crystal & case & functional & remark & difference in gas-referenced transition-state energy between the covered and clean surfaces (covered − clean) [eV] \\
\hline
the reaction SiCl4* → SiCl3* + Cl* on Si-terminated IrSi(011) (axes b < a < c) precovered with 7.6 Si per nm² & 1.57 nm² cell & r2SCAN+rVV10//rev-vdW-DF2 & the same calculation in rev-vdW-DF2 missed its lab check on clean surfaces' barriers; the saddle is mainly another motion than the bond's breaking; it binds differently on the clean surface & -0.30 \\
NH$_3$* + F* → NH$_2$* + HF* on Ru(0001) (11.8 F/nm² precoverage) & supercell area of 1.02 nm² & optB88-vdW//rev-vdW-DF2 & the same calculation in rev-vdW-DF2 missed its lab check on clean surfaces' barriers; it binds differently on the clean surface & 0.72 \\
bond scission in Al(CH$_3$)$_3$* to give Al(CH$_3$)$_2$* and CH$_3$* on Al-terminated RuAl(100) with a pre-existing F adlayer of 14.9 atoms per nm² & supercell area of 1.07 nm² & RPBE//rev-vdW-DF2 & the surface itself rearranges; it binds differently on the clean surface & 0.62 \\
the reaction H2* → 2 H* on Mo(110) precovered with 1.8 CH2CHCHCH2 per nm² & 1.12 nm² cell & r2SCAN+rVV10//rev-vdW-DF2 & the same calculation in rev-vdW-DF2 missed its lab check on clean surfaces' barriers; the layer has a lower arrangement that the search missed; the clean surface's value is doubtful & 0.00 \\
SiH$_3$Cl(ads) → SiH$_2$Cl(ads) + H(ads) on Si-terminated PtSi(011), axes b < a < c, at an F precoverage of 5.1 nm⁻² & supercell area of 1.58 nm² & RPBE//rev-vdW-DF2 & it binds differently on the clean surface; the top lies below the separated reactants or products & 0.37 \\
the reaction SiH3CH3* → CH3* + SiH3* on Co/Si-terminated CoSi(100) precovered with 0.6 iPr-dad per nm² & 1.56 nm² cell, iPr-dad: 1,4-diisopropyl-1,4-diazabutadiene & r2SCAN+rVV10//rev-vdW-DF2 & the same calculation in rev-vdW-DF2 missed its lab check on clean surfaces' barriers; the barrier may be too high, as the path starts above the reactants' lowest state; the clean surface was searched harder than the layer; the slab's lower magnetic state isn't used; the clean surface's value is doubtful; the clean surface's cell may differ in width & 0.44 \\
the reaction Ti(N(CH3)2)2Cl2* → Ti(CH3NCH2)(N(CH3)2)Cl2* + H* on Al-terminated γ-TiAl(110) precovered with 3.7 CH3CH(CH2)CH3 per nm² & 1.37 nm² cell & optB88-vdW//rev-vdW-DF2 & the same calculation in rev-vdW-DF2 missed its lab check on clean surfaces' barriers; the barrier may be too high, as the path starts above the reactants' lowest state; the surface itself rearranges; the layer rearranges into a higher form than its reference, and a lower one may exist; may include a further rebuilding of the surface; it binds differently on the clean surface & 2.16 \\
AlH(CH$_3$)$_2$* dissociating into Al(CH$_3$)$_2$* and H* on Al/Ni-terminated NiAl (110) precovered with 2.4 1-dimethylamino-2-propoxide per square nanometre & 1.64 nm² cell, dmap: 1-dimethylamino-2-propoxide & optB88-vdW//rev-vdW-DF2 & the same calculation in rev-vdW-DF2 missed its lab check on clean surfaces' barriers; the layer has a lower arrangement that the search missed; only an estimate, as no saddle converged; it binds differently on the clean surface; the clean surface's cell may differ in width; the top lies below the separated reactants or products & -0.18 \\